First-principles data

Pd6Ge2Si (space group P-62m), +3.6% biaxial strain in the (0001) plane; PBE; cell volume per atom: 15 Å3/atom
Ag2CuAl2 (space group I4/mmm); WC; density of states within about 0.2 eV of the Fermi energy: 0.198 states/eV per atom
AlWMo (space group Imm2), at 16 gigapascals; PBE; cell length a: 2.646 angstrom; lattice parameter b: 4.183 angstrom; cell length c: 7.993 angstrom; mass per unit volume: 11.52 g/cm3; average nearest-neighbor distance: 2.624 angstrom; minimum first-shell distance around Mo: 2.614 angstrom
NaLaZr2O6 (space group Fm-3m); PBE; computed smallest direct gap: 2.687 eV
MgSnO2 (space group P4_2mc); SevenNet-l3i5 (machine-learned potential); cell volume per atom: 19 Å3/atom
wurtzite Si0.5Ge0.5 (space group P6_3mc), +3.6% equibiaxial strain in (0001), other strain components zero; GFN1-xTB (tight binding); lowest zone-center optical phonon frequency (negative if imaginary): 67.11 1/cm
TaTi3O8 (space group Cmmm); PBE (remark: doubtful: the smearing may have much effect on the result); total magnetic moment per atom: 0.1 μB/atom
La3MnNi3 (space group Cmcm); PBE; cell length a: 4.173 angstrom; lattice parameter b: 10.38 angstrom; cell length c: 13.71 angstrom
In2BiF (space group P4/nmm); PBE+D3; density of states within about 0.2 eV of the Fermi energy: 0.272 states/eV per atom
AgAuSn (space group I4/mmm); RPBE; density of states within about 0.2 eV of the Fermi energy: 0.343 states/eV per atom
Ti3TaSi4 (space group Pmmm), -2.4% uniaxial deformation along [001]; PBEsol; density of states within about 0.2 eV of the Fermi energy: 0.598 states/eV per atom; ΔE vs. the undeformed cell: 3.858 meV/atom; uniaxial stress σ (positive in tension): -3.549 GPa
rock-salt KCl (space group Fm-3m); PBE+D3; modulus of rigidity (Hill average): 9.13 GPa; Hill-averaged Young's modulus: 22.88 GPa; elastic tensor component C11: 35.22 GPa; elastic tensor component C12: 5.57 GPa; elastic tensor component C44: 6.53 GPa [measured: shear modulus = 9.4 GPa (sylvite, single crystal, 298 K), Young's modulus = 23 GPa (polycrystal, 298 K), C11 = 39.8 GPa (rock-salt, single crystal, 293 K), C12 = 6.6 GPa (rocksalt), C44 = 6.31 GPa (NaCl type, single crystal, 298 K, adiabatic)]
InGaAsSb (space group Pmm2), at 2 gigapascals; PBEsol; cell volume per atom: 22 Å3/atom
Ni2CoAl (space group P3m1), at 2.5 gigapascals; SCAN; total magnetic moment per atom: 0.5 μB/atom
HgAg3 (space group Pm-3m); LDA; compression modulus: 128 GPa
alpha-As; PBE+D3(BJ); cell length a: 3.790 angstrom; cell length c: 10.08 angstrom; mass per unit volume: 5.953 g/cm3; average nearest-neighbor distance: 2.538 angstrom; minimum first-shell distance around As: 2.538 angstrom; first-shell As bond distance (max.): 2.538 angstrom [measured: a = 3.76, c = 10.548 Å (α (metallic, rhombohedral), 299 K), density = 5.7 g/cm³ (trigonal, 298 K)]
In2AlP2As (space group P3m1), biaxially strained by +1.5% in the (0001) plane; SevenNet-0 (machine-learned potential); ΔE vs. the undeformed cell: 3.973 meV/atom; average in-plane stress (tensile positive): 1.656 GPa
Mn2Ir3Cu3 (space group P-4m2), at 15 gigapascals; PBE; total magnetic moment per atom: 0.8 μB/atom
ordered W0.5Mo0.5S2, ultrathin sheet, uniaxial strain of -0.75% parallel to the shortest primitive vector; GFN1-xTB (tight binding); computed VBM–CBM gap: 1.8 eV
Ti2PtPdSi2 (space group Pmn21), -2.4% uniaxial strain along [001]; r²SCAN; first-shell Ti bond distance (max.): 3.370 angstrom; avg. transverse strain εT: 0.764 %
CuAu-ordered GaAlAs2 (space group P-4m2); PBE; aggregate shear-wave velocity VS: 3.052 km/s; Debye temperature ΘD from the average sound velocity: 351.0 K
HfZrN2F2 (space group P-4m2); PBEsol; cell volume per atom: 11 Å3/atom
AgCuSe (space group Cmcm), at 20 gigapascals; PBEsol; mass per unit volume: 9.832 g/cm3; average nearest-neighbor distance: 2.537 angstrom; minimum first-shell distance around Cu: 2.450 angstrom; first-shell Cu bond distance (max.): 2.451 angstrom; relative volume variation: -26.72 % [measured: AgCuSe (eucairite) at ambient pressure: density = 7.7 g/cm³]
Fe2OS (space group R-3m); vdW-DF (remark: not the ground state); total magnetic moment per atom: 1.9 μB/atom